DFT results

BaNbS3 in Pm-3m / HSE12s / calculated energy gap: 0.00 eV
BaLuP2O8 in P-3m1, at 4 GPa / HSE12s+SOC / calculated energy gap: 0.00 eV
PbHg2Se2Te in P3m1 / HSE06 / calculated energy gap: 0.00 eV
NbMoPtNi in Pmmm / PBEsol / calculated energy gap: 0.00 eV
C22H12N2O2S in P-1, at 0.5 GPa / LDA / calculated energy gap: 0.84 eV
Tl2Cu2STe in Amm2 / PBE0 / calculated energy gap: 1.56 eV
cuprite red copper oxide, +6.75% shear strain between [110] and [001] / HSE06 / calculated energy gap: 1.89 eV [measured: unstrained Cu2O (Pn-3m): band gap 2.2 eV (0 K)]
GeTeF6 in R-3 / HSE06 / calculated energy gap: 2.23 eV
Ca4BiSe2Cl in I4/mmm / HSE06 / calculated energy gap: 1.96 eV
Hf2TaWCr8 in P-4m2 / MS-B86bl / calculated energy gap: 0.00 eV
TiNbO4 in C2/m / HSE06 / calculated energy gap: 0.00 eV
Hg7Se5Te2 in R3m, -1.5% biaxial strain in the (0001) plane / HSE06 / calculated energy gap: 0.00 eV
NbCoSi in R-3m / r²SCAN / calculated energy gap: 0.17 eV
Cs4HgP2 in R-3m / MS2 / calculated energy gap: 1.13 eV
PtPd in Pmmn / HSE06 / calculated energy gap: 0.00 eV
MgSc2HfO6 in R-3 / PBEsol / calculated energy gap: 4.69 eV
LiRuO3 in R-3c / r²SCAN / calculated energy gap: 0.00 eV
Ti3W5 in Im-3m / PBEsol+DMFT / calculated energy gap: 0.00 eV
BaAg2SiO3Se in Cmm2, +2% biaxial strain in the (100) plane / HSE06 / calculated energy gap: 1.14 eV
silicon ditelluride in I4/mcm / WC / calculated energy gap: 0.00 eV
wurtzite indium mononitride in P6_3mc / PBEsol / calculated energy gap: 0.00 eV [measured: band gap 0.7 eV (wurtzite, 298 K, approximate)]
AuCu2Hg in I-4m2 / LDA / calculated energy gap: 0.00 eV
W3Au in Pm-3n, +0.8% uniaxial strain along [111] / HISS / calculated energy gap: 0.00 eV
AlAgMo2O8 in P-3m1, on the lattice of ScAgMo2O8 / HSE06 / calculated energy gap: 4.87 eV